With r²SCAN+rVV10, we obtain for In₁₀CuRh₈Li (space group No. 83) a compression modulus of 130 GPa.